AlN, substitutional silver impurity at the aluminum site, defect charge +1, spin moment 3 μ_B, concentration 1·10²⁰ cm⁻³, RTA solution at T = 300 K, neglecting scattering by free electrons and holes by PBEsol (partly with r2SCAN force constants) + T-matrix and Boltzmann transport (remark: the same calculation in r2SCAN missed its lab check on dopants that give free carriers; the defect's scattering is probably a little low; leaves out scattering by the defect's spin or reorientation; from a small supercell, whose images affect the defect strongly) → phonon frequency (below which 50% of the heat is carried) 5.8 THz, phonon mean free path (below which 50% of the heat is carried) 64 nm